First-principles data

Fe-Sn compound Fe₃Sn (P6₃/mmc), (101̄0) facet, t_film = 13.9 Å
functional: HSE06 hybrid DFT
magnetic moment: 2.1 μB/atom

manganese gallium germanide MnGaGe (P4/nmm), sodium atom occupying a germanium lattice site (Na_Ge), 1/8 substitution
functional: PBEsol+DMFT
largest lasting magnetic moment of any d shell in the paramagnetic regime: 2.909 μ_B
largest unscreened (instantaneous) d-shell local moment: 3.221 μ_B

BaNiSiGe (Pm)
functional: DFT (PBEsol)
density of electronic states g(E) within roughly 0.4 eV on either side of the Fermi level: 0.609 states/eV per atom
E_mix (ref. BaNiGe₂ and BaNiSi₂, both Cmcm): 5.200 meV/atom

Mo2Se3Te (C2/m), sheet, 2 layers
functional: optB88-vdW
ionisation energy: 4.7 eV

magnesium palladium fluoride MgPdF₄ (Cmmm), (010) facet, t_film = 13.3 Å
functional: r2SCAN meta-GGA
work function φ: 6.4 eV

Nb6Mo5Co (Immm)
functional: PET-OMat-S (machine-learned potential)
lowest zone-center optical phonon frequency (negative if imaginary): 125.1 cm-1

ZrSi₂O₆ (C2/c)
functional: rigid-ion Morse (force field)
bulk modulus B0: 127 GPa

ScPdNi2 (P4/mmm), Ag substituting for Pd, 1 in 8
functional: DFT (PBEsol)
density of electronic states g(E) within roughly 0.4 eV on either side of the Fermi level: 0.935 states/eV per atom
largest single-site spin moment (m_max): 0.189 μ_B